First-principles data

[r2SCAN+rVV10] Ti₂VSi₃C₆ in No. 156: power reflection coefficient at 589 nm = 36.17 %, refractive index at 589 nm = 3.844, 589 nm extinction coefficient = 0.791, refractive index at 193 nm = 1.792, 193 nm extinction coefficient = 1.818
[PBEsol] PbW₃ in No. 223, biaxial ε∥ = +1%, (111) plane: power reflection coefficient at 589 nm = 56.63 %, refractive index at 589 nm = 4.673, 589 nm extinction coefficient = 3.304, refractive index at 193 nm = 2.158, 193 nm extinction coefficient = 2.482
[PBEsol] Al₈Ni₂PtIrW₄ in No. 42: power reflection coefficient at 589 nm = 57.05 %, refractive index at 589 nm = 3.318, refractive index at 193 nm = 1.983, 193 nm extinction coefficient = 2.277
[PBEsol] BiNiNO in No. 129, P = 12 GPa: power reflection coefficient at 589 nm = 31.18 %, refractive index at 589 nm = 3.156, 589 nm extinction coefficient = 1.035, refractive index at 193 nm = 2.062, 193 nm extinction coefficient = 2.171
[PBEsol] CoCuYP₂ in No. 119: power reflection coefficient at 589 nm = 48.69 %, refractive index at 589 nm = 2.695, 589 nm extinction coefficient = 2.712, refractive index at 193 nm = 2.202, 193 nm extinction coefficient = 2.195
[TASK] MoZrHfSe₆ in No. 146: power reflection coefficient at 589 nm = 35.83 %, refractive index at 193 nm = 2.143, 193 nm extinction coefficient = 1.682
[PBEsol] ordered Mg₀.₂₅Cd₀.₇₅Se₀.₇₅Te₀.₂₅ in No. 25, same cell size and shape as MgPb₃Se₃Te (remark: doubtful: a control may not isolate what it is meant to, or may not be quite as described): power reflection coefficient at 589 nm = 38.71 %, refractive index at 589 nm = 3.939, 589 nm extinction coefficient = 1.146, refractive index at 193 nm = 1.802, 193 nm extinction coefficient = 1.858
[SCAN] Sn₂IrRhBa in No. 129: power reflection coefficient at 589 nm = 55.82 %, refractive index at 589 nm = 2.429, 589 nm extinction coefficient = 3.199, refractive index at 193 nm = 1.883, 193 nm extinction coefficient = 1.610
[PBEsol] Bi₂Ti₃TaP₂ in No. 156: power reflection coefficient at 589 nm = 47.75 %, refractive index at 589 nm = 3.139, 589 nm extinction coefficient = 2.627, refractive index at 193 nm = 1.506, 193 nm extinction coefficient = 2.606, frequency of the lowest Γ-point optical mode (negative values denote imaginary frequencies) = 71.53 1/cm
[vdW-DF2] Hg₃Pb₃S₂Te₄ in No. 99: power reflection coefficient at 589 nm = 55.24 %, refractive index at 589 nm = 3.409, refractive index at 193 nm = 1.133, 193 nm extinction coefficient = 1.378
[PBEsol] CoB in No. 62, (100)-plane biaxial strain: +1.5%, cell clamped out of plane: power reflection coefficient at 589 nm = 60.66 %, refractive index at 589 nm = 2.730, 589 nm extinction coefficient = 3.721, refractive index at 193 nm = 2.031, 193 nm extinction coefficient = 2.003
[r2SCAN] Al₄NiCoIr₂ in No. 123: power reflection coefficient at 589 nm = 44.51 %, refractive index at 589 nm = 2.706, 589 nm extinction coefficient = 2.402, refractive index at 193 nm = 2.686, 193 nm extinction coefficient = 1.835
[PBEsol] AlB2Sb3 in P63mc: power reflection coefficient at 589 nm = 38.73 %, refractive index at 589 nm = 4.226, 589 nm extinction coefficient = 0.527, refractive index at 193 nm = 1.062, 193 nm extinction coefficient = 2.687
[r2SCAN] W₂CaO₆ in No. 162: power reflection coefficient at 589 nm = 7.056 %, refractive index at 589 nm = 1.723, 589 nm extinction coefficient = 0.008, refractive index at 193 nm = 1.689, 193 nm extinction coefficient = 0.704
[LDA] AgYO₃ in No. 167: power reflection coefficient at 589 nm = 22.68 %, refractive index at 589 nm = 2.109, 589 nm extinction coefficient = 1.116, refractive index at 193 nm = 2.094, 193 nm extinction coefficient = 1.331
[r2SCAN] Cu₂NiCoLa₂Si₄ in No. 99, biaxial ε∥ = -1.5%, (110) plane: power reflection coefficient at 589 nm = 47.39 %, refractive index at 589 nm = 2.488, 589 nm extinction coefficient = 2.598, refractive index at 193 nm = 1.775, 193 nm extinction coefficient = 2.111